DFT results

At the r2SCAN+rVV10 level, ruthenocene on a clean molybdenum (110) surface (intact molecule, surface coverage 0.89 nm^-2) (remark: this method missed its lab check; partly dissociated, with a bond stretched by over 18%) shows an E_ads (negative for stable adsorption) of -3.87 eV. At the ωB97M-V//r2SCAN+rVV10 level, the reaction O-[C6H15Si]* + MoO2Cl2 → O-MoOCl2(O[C6H15Si])* at a full inhibitor layer of butyl(dimethylamino)dimethylsilane (bound by SiMe2(nBu)(NMe2) + H* → SiC6H15* + C2H7N; 2.1 per nm²), less one molecule per cell, on amorphous SiO2 with 4.1 OH per nm² (1.45 nm² cell) (remark: not checked against measurements; one patch of a glass that a learned potential made; the slab has a lower form) shows a reaction energy from the separated reactants to the adsorbed products of -0.44 eV. According to DFT-r2SCAN, an O atom (bonded to 2 In and 1 Ga; to 2 In and 2 Ga without the defect; 2.46 Å from the defect) at an O vacancy (charge +2; the missing O was bonded to 1 In and 2 Ga; nearest metals Ga at 1.7 Å, Ga at 2.1 Å, In at 2.8 Å, Zn at 3.0 Å and Ga at 3.4 Å) in amorphous multicomponent oxide with In, Ga and Zn cations in a mole ratio of 1:4:1 (remark: such values missed their lab check; a learned potential made the glass) has an electric quadrupole coupling constant C_Q of the O-17 nucleus of 4.17 MHz and a quadrupole asymmetry parameter η of 0.39. At the optB88-vdW//rev-vdW-DF2 level, CH3O adsorbed on F-precovered Ir(111) with 11.6 F atoms per nm² (periodic surface cell of 1.03 square nanometres) (remark: the same calculation in rev-vdW-DF2 missed its lab check on clean surfaces) shows a ΔE_f (vs. CH4(g), H2O(g), H2(g)) of 0.30 eV and a change in E_ads with respect to the pristine surface (positive = less strongly bound) of -0.77 eV. At the r2SCAN+rVV10 level, bis(dimethylamino)dimethylsilane adsorbed on clean Co(0001) (0.84 nm² periodic slab model) (remark: crowded by its periodic images) shows a shift in the slab cell's dipole moment caused by adsorption (positive end towards vacuum counted as positive) of 1.00 e Å, an adsorption-induced work function change of -2.13 eV, a ΔE_ZPE of adsorption of 0.05 eV and an adsorption entropy from harmonic vibrational frequencies at 250 °C and 1 bar of -234 J/(mol K). At the DFT (LDA) level, perovskite BaTiO3 with 2 Ti replaced by Hf in a supercell of 8 formula units (single SQS, zero stress, space group Cm, pseudocubic a ≤ b ≤ c) (remark: not checked against measurements; includes local shifts around the defects) shows a polar displacement parallel to a averaged over titanium sites of 0.061 Å, an average Ti polar off-centering along b of 0.061 Å and an average polar displacement of Ti along c of 0.151 Å. According to DFT-r2SCAN, a vanadium-on-Si substitution in 4H-SiC (4H, Si(k) site, charge state -1, 2 unpaired electrons) has a V off-centering distance d_off of 0.07 Å. According to CCSD(T)//ωB97X-D3(BJ), the gas-phase dissociative electron attachment e⁻ + GeH3(SiMe3) → GeH2(SiMe3) + H⁻ (remark: not checked against measurements) has a reaction threshold energy from thermochemistry at 0 K of 2.74 eV.